First-principles data

## BeGaAlSe4 (I-4), neutral Al vacancy, 56-atom cell, from the pure elements
SevenNet-l3i5 (machine-learned potential) results
defect formation energy: 4.2 eV

## tetragonal CaCu2P2 (P4/nmm)
vdW-DF results
density of states within about 0.4 eV of the Fermi level: 0.307 states/eV per atom

## tetragonal CuFeTa4 (P4/mcc), Cr on the Fe site, site fraction 1/4
MACE-MPA-0 (machine-learned potential) results
substitution energy: 0.8 eV

## tetragonal CoGaRuV(110) surface (P4mm), film thickness 8.4 Å
PET-OMat-S (machine-learned potential) results
surface energy: 1.8 J/m2

## YNi2Ge (P63/mmc), (10-10) surface, 7.0 Å film
LDA results
work function: 3.6 eV

## Pd4Se3S5 (P3m1)
rVV10 results
density of states within about 0.4 eV of the Fermi level: 0.387 states/eV per atom
energy of mixing from PdSe2 and PdS2 in the P-3m1 structure: 3.124 meV/atom

## TaRu3 (P63/mmc), (0001) surface, 6.5 Å film
HSE06 results
theoretical band gap: 0.0 eV

## orthorhombic Co3Fe6Ni3Pt4 (Cmmm), Ag on the Co site (next to 8 Fe and 4 Pt), site fraction 1/6
HSE06 results
remark: doubtful: the cells may differ in a second way, such as a distortion that only some of them made, so their differences needn't come from the stated change
substitution energy: 1.1 eV

## monoclinic AlV8 (C2/m)
PBEsol results
density of states within about 0.4 eV of the Fermi level: 1.307 states/eV per atom

## tetragonal PdRh2Si2 (P4/mbm), neutral Si on the Rh site, 30-atom supercell
PBEsol results
density of states within about 0.4 eV of the Fermi level: 0.324 states/eV per atom

## monoclinic Ca2Fe2Ge2N(010) surface (C2/m), film thickness 7.9 Å
SevenNet-l3i5 (machine-learned potential) results
surface energy: 1.0 J/m2

## monoclinic AlInN2 (Cm), neutral In vacancy defect (site 3 of 3), 32-atom supercell
r2SCAN results
net spin moment of the cell: 3 μB
largest spin moment on one atom: 0.649 μB

## monoclinic MoS2Se2V (Pm), neutral Se vacancy defect (site 1 of 4), 24-atom supercell
r2SCAN+D3(BJ) results
mean outward shift of the defect site's first shell of neighbours: 0.245 Å
largest shift of a host atom: 0.521 Å

## V3Se4 (P63/m)
PBEsol results
energy of formation: -0.8 eV/atom

## monoclinic CoNiZr2 (P21/m)
EAM (force field) results
remark: doubtful: it relaxed to a cell whose proportions differ from the given one's by over 8%
shear modulus (Hill average): 40.42 GPa
Young's modulus (Hill average): 109.8 GPa
Poisson's ratio (Hill average): 0.359
longitudinal speed of sound in a polycrystal: 4.854 km/s
transverse speed of sound in a polycrystal: 2.279 km/s
elastic Debye temperature: 303.1 K

## tetragonal As5BGa4 (I-4), neutral Ga on the B site, relative to the pure elements, supercell of 40 atoms
rVV10 results
remark: doubtful: it includes the strain energy of another functional's geometry
defect formation energy: -0.2 eV